Calculated properties

When Al on Si's site next to B on Si's site in 3C-SiC [F-43m] (3C polytype, charge -1, spin 1/2, about Cs symmetry, nucleus: C with 3 Si at 1.85 to 1.87 Å and 1 Al at 1.98 Å, 3.39 Å from the atom with the most spin) is calculated with DD-PBE0 on HSE06 geometries, the ¹³C isotropic hyperfine parameter a_iso is 3.80 MHz, the b(¹³C) (where A∥ = a + 2b) is 3.48 MHz and the local spin population from Voronoi analysis is 0.030 electrons.
When beryllium at a substitutional site in carbon [No. 227] (charge -1, spin 1/2, about C3v symmetry, nucleus: C with 4 C at 1.50 to 1.55 Å, 1.5 Å from the atom with the most spin, mean of 3 alike) is calculated with DD-PBE0 on HSE06 geometries, the ¹³C isotropic hyperfine parameter a_iso is -9.81 MHz, the b(¹³C) (where A∥ = a + 2b) is 2.26 MHz and the local spin population from Voronoi analysis is 0.007 electrons.